Simulation summary

DFT (r2SCAN) predicts that EuCoOS in P63mc (300 K) has a κL along a in a single 100 nm grain of 6.3 W m⁻¹ K⁻¹, a single-grain lattice thermal conductivity κl (b axis, 100 nm grain) of 6.3 W m⁻¹ K⁻¹ and a phonon thermal conductivity in the c direction inside one 100 nm grain of 2.2 W m⁻¹ K⁻¹.

DFT (r2SCAN) predicts that NaLiSe in Pnma (remark: without LO-TO splitting) has a maximum zone-center phonon frequency (no LO-TO splitting) of 370 cm⁻¹.

DFT (r2SCAN) gives Nb2O2(Se2O5)(SeO3)2 in Pc an energy above the convex hull of 0.0 meV atom⁻¹, a cohesive energy Ec of 4.68 eV/atom and a crystal density of 4.26 g cm⁻³.

r2SCAN+SOC gives InSiS3 in C2/m an intrinsic carrier density at 900 K of 3.7e+15 cm^-3.

DFT (r2SCAN) predicts that CsLaP4O12 in P21 (remark: signs depend on the cell's orientation) has a frequency-doubling coefficient d22 of 0.38 pm/V, a frequency-doubling coefficient d23 of -0.16 pm/V, a frequency-doubling coefficient d16 of 0.09 pm/V and a frequency-doubling coefficient d14 of 0.03 pm/V.

DFT (r2SCAN) predicts that ZrSnO4 in I-4m2 has a constant-volume specific heat capacity at 298 K of 0.412 J/g·K.

r2SCAN+rVV10 gives Pt2CrSe6 in C2/m (300 K) a v_median of heat carriers along the axis of smallest κ of 0.89 km/s and a median phonon lifetime (heat-carrying modes, minimum-κ direction) of 35 ps.

DFT (r2SCAN) gives ordered Na0.25Li0.75NH2 in I-4 an energy above the convex hull of 0.0 meV atom⁻¹, a cohesive energy Ec of 3.26 eV/atom and a crystal density of 1.25 g cm⁻³.

DFT (r2SCAN) gives calcium oxyapatite (Ca10O(PO4)6) an ordinary refractive index of 1.672 and a refractive index nc (E ∥ c) of 1.677. In experiments on Ca10O(PO4)6 (voelckerite (apatite group)), the refractive index is 1.633 (at 589 nm).

DFT (r2SCAN) gives TiW3 in Fm-3m a zero-point lattice expansion ΔV/V of 0.22 % of volume, a V(300 K) of 15.86 Å3/atom, a theoretical density at a temperature of 300 K of 15.69 g cm⁻³, a bulk modulus without zero-point or thermal effects of 260 GPa, a bulk modulus at 0 K of 258 GPa and a bulk modulus at room temperature of 256 GPa.

r2SCAN+rVV10 gives Bi3GaS6 in Cmc21 (300 K) a κL along a in a single 100 nm grain of 0.58 W m⁻¹ K⁻¹, a single-grain lattice thermal conductivity κl (b axis, 100 nm grain) of 0.48 W m⁻¹ K⁻¹ and a phonon thermal conductivity in the c direction inside one 100 nm grain of 0.69 W m⁻¹ K⁻¹.

HSE06+SOC predicts that holes in the valence band of Ba5SrS6 in C2/m has a Seebeck coefficient α for a doping density of 1e+18/cm³ at room temperature of 585 μV/K, a Seebeck coefficient α for a doping density of 1e+19/cm³ at room temperature of 388 μV/K, a Seebeck coefficient α for a doping density of 1e+20/cm³ at room temperature of 210 μV/K and a Seebeck coefficient α for a doping density of 1e+21/cm³ at room temperature of 104 μV/K.

r2SCAN+SOC predicts that IrSbS4 in C2/m (remark: The undoped crystal's own electrons and holes change the coefficient by 10 μV/K or more up to 10¹⁸ per cm³ at 900 K, and the second set's often at heavier doping and lower temperature too. Those values hang on the gap, and on giving electrons and holes the same relaxation time. r2SCAN usually makes a gap too narrow. HSE06 gives these bands a gap of 1.78 eV) has an intrinsic Seebeck coefficient along the direction of highest electrical conductivity at 600 K of 184 μV/K, an intrinsic Seebeck coefficient along the direction of highest electrical conductivity at 900 K of 196 μV/K, a Seebeck coefficient S of the undoped material at 600 K along the axis of second-highest conductivity of -286 μV/K, a Seebeck coefficient S of the undoped material at 900 K along the axis of second-highest conductivity of -179 μV/K, a S (undoped, third-best conducting axis, 600 K) of -266 μV/K and a S (undoped, third-best conducting axis, 900 K) of -115 μV/K.

DFT (r2SCAN) predicts that Ba5PN5 in C2/m has an average vibrational frequency of the barium atoms of 97 cm⁻¹, an average vibrational frequency of the phosphorus atoms of 496 cm⁻¹ and an average vibrational frequency of the nitrogen atoms of 412 cm⁻¹.

r2SCAN+rVV10 predicts that BaAgAuSnSe4 in C2 (300 K) has a v_median of heat carriers along the axis of smallest κ of 0.85 km/s and a median phonon lifetime (heat-carrying modes, minimum-κ direction) of 10 ps.

r2SCAN+U predicts that ilmenite NiTiO3 in R-3 has a square root of the c-axis mean-square displacement (MSD) of Ni at 298 K of 0.065 angstrom, a root mean square atomic displacement (Ni, ⊥ c, 298 K) of 0.064 angstrom, a square root of the c-axis mean-square displacement (MSD) of Ti at 298 K of 0.062 angstrom, a root mean square atomic displacement (Ti, ⊥ c, 298 K) of 0.061 angstrom, a square root of the c-axis mean-square displacement (MSD) of O at 298 K of 0.073 angstrom and a root mean square atomic displacement (O, ⊥ c, 298 K) of 0.068 angstrom.

HSE06+SOC gives holes in the valence band of CoGeS in P21/c a Seebeck coefficient α for a doping density of 1e+18/cm³ at 600 K of 218 μV/K, a Seebeck coefficient α for a doping density of 1e+19/cm³ at 600 K of 344 μV/K, a Seebeck coefficient α for a doping density of 1e+20/cm³ at 600 K of 226 μV/K and a Seebeck coefficient α for a doping density of 1e+21/cm³ at 600 K of 89 μV/K.

r2SCAN+rVV10 gives ordered Sr0.8Ca0.2Te in I4/mmm a maximum phonon frequency of 195 cm⁻¹, a maximum ωLO(Γ) of 195 cm⁻¹, a mean phonon frequency of 102 cm⁻¹, a Debye temperature from the mean phonon frequency of 197 K, a max. phononic bandgap width of 0 cm⁻¹ and a phonon zero-point energy EZP of 19.1 meV atom⁻¹.

r2SCAN and r2SCAN+rVV10 gives ZnIn2Te2Se2 in C2 (remark: signs depend on the cell's orientation) a 63 component of the linear electro-optic tensor r of 0.29 pm/V and a 52 component of the linear electro-optic tensor r of 0.25 pm/V.

DFT (r2SCAN) gives Li4BiRhO6 in C2 a 1D u_rms(Li) at 298 K of 0.137 angstrom, a 1D u_rms(Bi) at 298 K of 0.066 angstrom, a 1D u_rms(Rh) at 298 K of 0.063 angstrom and a 1D u_rms(O) at 298 K of 0.086 angstrom.

DFT (r2SCAN) predicts that SrAgSeF in P4/nmm (remark: without LO-TO splitting) has a maximum zone-center phonon frequency (no LO-TO splitting) of 288 cm⁻¹.

DFT (r2SCAN) predicts that Cd3BeS4 in I-42m has an electron Fröhlich parameter αe of 0.642, an electron polaron binding energy Ep of 25 meV, a polaron-renormalized electron effective mass of 0.23 mₑ, a Fröhlich α (holes) of 1.19, an Eb (hole polaron) of 47 meV and a polaron mass for holes of 0.90 mₑ.

DFT (r2SCAN) gives La2Rh5B4 in Fmmm an EPC constant λ of 0.35, a percentage of the electron-phonon coupling constant λ from the three lowest branches of 17 %, a superconducting critical temperature Tc of 0.00 K, a superconducting critical temperature Tc (anisotropic calculation) of 0.21 K, a Sommerfeld constant γ including the electron-phonon factor (1 + λ) of 12 mJ/(K² mol of formula units) and a Fermi-level density of states g(EF) summed over spin of 0.35 per eV per atom.

r2SCAN+rVV10 predicts that Rb3InS3 in C2/m has a maximum phonon frequency of 359 cm⁻¹, a maximum ωLO(Γ) of 359 cm⁻¹, a mean phonon frequency of 132 cm⁻¹, a Debye temperature from the mean phonon frequency of 253 K, a max. phononic bandgap width of 62 cm⁻¹ and a phonon zero-point energy EZP of 24.5 meV atom⁻¹.